DFT results

r²SCAN on HSE06 geometries gives the complex formed by Zr on the Hf site and Zr on the Hf site in monoclinic HfO2 in P21/c, monoclinic (charge -1, spin 1/2, about C1 symmetry, nucleus: Hf with 7 O at 2.05 to 2.25 Å, 5.76 Å from the atom with the most spin) (remark: hardly checked against measurements for such a metal; the isotropic part lacks core polarization) an isotropic component of the ¹⁷⁷Hf hyperfine tensor of 12.5 MHz and an axial part (A∥ − A_iso)/2 of the ¹⁷⁷Hf hyperfine tensor of -0.34 MHz.